Simulation summary

We ran DFT (PBEsol) on Ni3Mg2Si Laves phase and found that its formation energy is -0.49 eV per atom. We ran hybrid DFT (HSE06) on Cu3Hf2Sc (P4/mmm) and found that its formation energy is -0.11 eV per atom. When Zn4CdSSe4 (I-4m2) is calculated with DFT (PBEsol), the formation energy is -0.67 eV per atom. We ran TM on TaCu3S3Te (R3m) and found that its formation energy is -0.49 eV per atom.